Computed values

1. rhombohedral NaLuSb$_2$O$_6$ (space group #146): HISS calculated E$_{gap}$ 3.77 eV
2. Ba4BiCl5 (space group Immm): r2SCAN calculated E$_{gap}$ 1.43 eV
3. hexagonal RbBrF$_2$ (space group #194): HSE06 calculated E$_{gap}$ 4.62 eV
4. trigonal InAl$_2$N$_3$ (space group #164), +0.8% [11$\bar{2}$0] uniaxial strain: HSE12 calculated E$_{gap}$ 4.16 eV
5. stannite Cu$_2$CdGeTe$_4$: HSE06 calculated E$_{gap}$ 0.68 eV
6. monoclinic Ba$_3$SrSn$_2$S$_8$ (space group #5): rev-vdW-DF2 calculated E$_{gap}$ 2.26 eV
7. orthorhombic HfWPt$_4$ (space group #47): HSE06 calculated E$_{gap}$ 0.00 eV
8. tetragonal Ti$_3$VC$_2$N$_2$ (space group #99): MS1 calculated E$_{gap}$ 0.00 eV
9. Sb4O4SeS (space group Pm): HSE06+D3(BJ) calculated E$_{gap}$ 2.57 eV
10. cubic ZrO2 (space group Fm-3m): AM05 calculated E$_{gap}$ 3.29 eV [experimental value: band gap = 5.8 eV (cubic fluorite, indirect)]
11. Sn2TaS3Te3 (space group P3m1): HSE12s calculated E$_{gap}$ 0.00 eV
12. monoclinic Be$_2$Hg$_4$TeSe$_5$ (space group #8), under biaxial strain of -4.5% in the (001) plane, other dimensions fixed: HSE06 calculated E$_{gap}$ 1.14 eV